First-principles data

At the r2SCAN meta-GGA level, Sr$_2$NH (strontium nitride hydride) (space group P-3m1, trigonal) shows a density of 3.998 g/cm³, a mean distance to the nearest neighbour of 2.640 Å, a lattice constant a of 3.728 Å, a lattice constant c of 6.563 Å and a mean distance from the Sr site to its 6 nearest neighbours of 2.714 Å. According to r2SCAN meta-GGA, V$_3$ReW$_2$P$_6$ (space group P-31m, trigonal) has a density of 9.024 g/cm³, a mean distance to the nearest neighbour of 2.394 Å, a lattice constant a of 5.489 Å, a lattice constant c of 6.294 Å, a mean distance from W to its 6 nearest neighbours of 2.451 Å and a mean distance from Re to its 6 nearest neighbours of 2.448 Å.